Computed values

crystal & symmetry & system & method & remark & result \\
\hline
single W atom on unsupported pristine trigonal-prismatic (1H) monolayer WSe2 at 6% equibiaxial tensile strain & - & - & HSE06+rVV10 on r2SCAN+rVV10 geometries & the same calculation in r2SCAN+rVV10 missed its lab check & binding energy at the most stable site, relative to the free atom (positive = bound) 6.81 eV; transition-state energy relative to the isolated atom, for passage through the sheet -3.06 eV \\
Al (aluminum) & Fm-3m & B-N interstitial pair, supercell with 108 lattice sites & PBEsol on rescaled r2SCAN geometries & not checked against measurements; takes r2SCAN's k-mesh correction, which is too large for this functional & binding energy (most stable structure identified, positive for attraction and negative for repulsion) 0.212 eV \\
Cu (copper) & Fm-3m & substitutional In-Rh pair (both on Cu sites), supercell of 108 sites, pair distance 2.63 Å, ideal sites 2.53 Å apart, 4 shared host neighbours & RPBE on rescaled r2SCAN geometries & the same calculation in r2SCAN missed its lab check on indium's pairs in Cu and Ag & binding energy (positive for attraction) 0.160 eV \\
single Zn atom on free-standing monolayer 1H-TaS2 with one S of the top layer substituted by O & - & - & rev-vdW-DF2 & the same calculation in r2SCAN+rVV10 missed its lab check & binding energy at the most stable site, relative to the free atom (positive = bound) 0.83 eV; transition-state energy relative to the isolated atom, for passage through the sheet 2.37 eV; energy at the most stable site relative to bulk Zn 0.27 eV; saddle-point energy for Zn permeation through the sheet, relative to bulk Zn 3.48 eV; energy at the most stable site relative to an adatom on the pristine sheet -0.04 eV; energy of the penetration transition state referenced to the adatom on the pristine sheet 3.16 eV \\
one V atom on free-standing graphene with a six-atom hole (one ring) whose 6 rim atoms are replaced by O & - & - & rev-vdW-DF2 on r2SCAN+rVV10 geometries & the same calculation in r2SCAN+rVV10 missed its lab check & binding energy at the most stable site, relative to the free atom (positive = bound) 3.33 eV; energy at the most stable site relative to an adatom on the pristine sheet -2.06 eV \\
single Ca adatom on a free-standing pristine 1H-WS2 monolayer & - & - & rev-vdW-DF2 on r2SCAN+rVV10 geometries & the same calculation in r2SCAN+rVV10 missed its lab check & binding energy at the most stable site, relative to the free atom (positive = bound) 0.86 eV; transition-state energy relative to the isolated atom, for passage through the sheet 6.36 eV \\
one Zn atom on free-standing graphene with a six-atom hole (one ring) whose 6 rim atoms are replaced by N & - & - & rev-vdW-DF2 on r2SCAN+rVV10 geometries & the same calculation in r2SCAN+rVV10 missed its lab check & binding energy at the most stable site, relative to the free atom (positive = bound) 1.33 eV; energy at the most stable site relative to an adatom on the pristine sheet -1.20 eV \\
single Li adatom on a free-standing h-BN monolayer containing a single B vacancy & - & - & rev-vdW-DF2 on r2SCAN+rVV10 geometries & the same calculation in r2SCAN+rVV10 missed its lab check & binding energy at the most stable site, relative to the free atom (positive = bound) 5.23 eV; transition-state energy relative to the isolated atom, for passage through the sheet -3.72 eV; energy at the most stable site relative to an adatom on the pristine sheet -5.05 eV; energy of the penetration transition state referenced to the adatom on the pristine sheet -3.54 eV \\
Sb adatom on free-standing 1H-MoSe2 monolayer with a MoSe_6 vacancy, one Mo removed with all six nearest Se & - & - & r2SCAN+rVV10 & this method missed its lab check; the empty opening is metastable & binding energy at the most stable site, relative to the free atom (positive = bound) 6.28 eV; energy at the most stable site relative to bulk Sb -3.49 eV; energy at the most stable site relative to an adatom on the pristine sheet -5.99 eV \\
one Pt atom on free-standing monolayer 1T-PtS2 with one S vacancy in the upper face & - & - & RPBE on r2SCAN+rVV10 geometries & the same calculation in r2SCAN+rVV10 missed its lab check & binding energy at the most stable site, relative to the free atom (positive = bound) 4.48 eV; transition-state energy relative to the isolated atom, for passage through the sheet -0.77 eV; energy at the most stable site relative to an adatom on the pristine sheet -1.96 eV; energy of the penetration transition state referenced to the adatom on the pristine sheet 1.76 eV \\
1H-MoS2 monolayer, free-standing, with two side-by-side S vacancies in the upper S plane and one Fe atom & - & - & HSE06+rVV10 on r2SCAN+rVV10 geometries & the same calculation in r2SCAN+rVV10 missed its lab check & binding energy at the most stable site, relative to the free atom (positive = bound) 3.36 eV; transition-state energy relative to the isolated atom, for passage through the sheet 0.31 eV; energy at the most stable site relative to an adatom on the pristine sheet -2.32 eV; energy of the penetration transition state referenced to the adatom on the pristine sheet 1.34 eV \\
one In atom on free-standing monolayer InSe with one Se vacancy in the upper face & - & - & RPBE on r2SCAN+rVV10 geometries & the same calculation in r2SCAN+rVV10 missed its lab check & binding energy at the most stable site, relative to the free atom (positive = bound) 1.43 eV; transition-state energy relative to the isolated atom, for passage through the sheet 0.53 eV; energy at the most stable site relative to an adatom on the pristine sheet -0.67 eV; energy of the penetration transition state referenced to the adatom on the pristine sheet 1.28 eV \\
CuAl2 & I4/mcm & N-N pair (interstitial N), θ phase structure, 96-site supercell & RPBE on rescaled r2SCAN geometries & not checked against measurements; may not be converged with the k-mesh & binding energy (most stable structure identified, positive for attraction and negative for repulsion) -0.010 eV \\
single Rh atom on S-deficient freestanding monolayer 1T-ZrS2, one S atom removed from the top surface & - & - & RPBE on r2SCAN+rVV10 geometries & the same calculation in r2SCAN+rVV10 missed its lab check & binding energy at the most stable site, relative to the free atom (positive = bound) 4.86 eV; transition-state energy relative to the isolated atom, for passage through the sheet -2.94 eV; energy at the most stable site relative to an adatom on the pristine sheet -0.89 eV; energy of the penetration transition state referenced to the adatom on the pristine sheet 1.03 eV \\
one Li adatom on Stone-Wales-defective free-standing graphene & - & - & RPBE on r2SCAN+rVV10 geometries & the same calculation in r2SCAN+rVV10 missed its lab check & binding energy at the most stable site, relative to the free atom (positive = bound) 1.44 eV; transition-state energy relative to the isolated atom, for passage through the sheet 1.81 eV; energy at the most stable site relative to an adatom on the pristine sheet -0.41 eV; energy of the penetration transition state referenced to the adatom on the pristine sheet 2.84 eV \\
Re single atom on pristine 1T-phase PtSe2 monolayer, free-standing & - & - & HSE06+rVV10 on r2SCAN+rVV10 geometries & the same calculation in r2SCAN+rVV10 missed its lab check; a second code binds it more weakly & binding energy at the most stable site, relative to the free atom (positive = bound) 4.14 eV \\
one Hf atom on a free-standing h-BN monolayer with a four-atom vacancy (one N atom plus its three nearest neighbors removed) & - & - & RPBE on r2SCAN+rVV10 geometries & the same calculation in r2SCAN+rVV10 missed its lab check & binding energy at the most stable site, relative to the free atom (positive = bound) 12.28 eV; energy at the most stable site relative to an adatom on the pristine sheet -12.16 eV \\
one K atom on free-standing graphene with a six-atom hole (one ring) whose 6 rim atoms are replaced by O & - & - & RPBE on r2SCAN+rVV10 geometries & the same calculation in r2SCAN+rVV10 missed its lab check & binding energy at the most stable site, relative to the free atom (positive = bound) 1.76 eV; energy at the most stable site relative to an adatom on the pristine sheet -0.88 eV \\
single Ir atom adsorbed on a free-standing 1H-MoS2 monolayer containing one substitutional Nb at one Mo site & - & - & HSE06+rVV10 on r2SCAN+rVV10 geometries & the same calculation in r2SCAN+rVV10 missed its lab check & binding energy at the most stable site, relative to the free atom (positive = bound) 4.09 eV; transition-state energy relative to the isolated atom, for passage through the sheet -1.27 eV; energy at the most stable site relative to an adatom on the pristine sheet -1.06 eV; energy of the penetration transition state referenced to the adatom on the pristine sheet 1.76 eV \\
one W atom on free-standing monolayer 1T-PtSe2 with one Pt vacancy & - & - & HSE06+rVV10 on r2SCAN+rVV10 geometries & the same calculation in r2SCAN+rVV10 missed its lab check; may not be converged; the atom pulls one of the sheet's from its place; a much deeper state that heals the lattice may be missing & binding energy at the most stable site, relative to the free atom (positive = bound) 10.84 eV \\
Y/h-BN free-standing monolayer with a pentagon-heptagon grain boundary, tilt angle 21.8°, homoelemental B-B bonds (one Y atom) & - & - & r2SCAN+rVV10 & this method missed its lab check & binding energy at the most stable site, relative to the free atom (positive = bound) 1.92 eV; transition-state energy relative to the isolated atom, for passage through the sheet 2.52 eV; energy at the most stable site relative to bulk Y 2.41 eV; saddle-point energy for Y permeation through the sheet, relative to bulk Y 6.86 eV; energy at the most stable site relative to an adatom on the pristine sheet -1.31 eV; energy of the penetration transition state referenced to the adatom on the pristine sheet 3.14 eV \\
Zn adatom on free-standing 1H-WS2 monolayer with a WS_6 vacancy, one W removed with all six nearest S & - & - & HSE06+rVV10 on r2SCAN+rVV10 geometries & the same calculation in r2SCAN+rVV10 missed its lab check; the empty opening is metastable & binding energy at the most stable site, relative to the free atom (positive = bound) 4.20 eV; energy at the most stable site relative to an adatom on the pristine sheet -4.01 eV \\
one Ti atom on free-standing monolayer 1T-PtSe2 with one Pt vacancy & - & - & HSE06+rVV10 on r2SCAN+rVV10 geometries & the same calculation in r2SCAN+rVV10 missed its lab check; may not be converged; the atom pulls one of the sheet's from its place; a much deeper state that heals the lattice may be missing & binding energy at the most stable site, relative to the free atom (positive = bound) 10.38 eV \\
one Ir atom on free-standing monolayer 1H-MoTe2 with two Te vacancies, one in each face and as close as they can be & - & - & RPBE on r2SCAN+rVV10 geometries & the same calculation in r2SCAN+rVV10 missed its lab check & binding energy at the most stable site, relative to the free atom (positive = bound) 5.83 eV; transition-state energy relative to the isolated atom, for passage through the sheet -5.65 eV; energy at the most stable site relative to an adatom on the pristine sheet -3.10 eV; energy of the penetration transition state referenced to the adatom on the pristine sheet -2.93 eV \\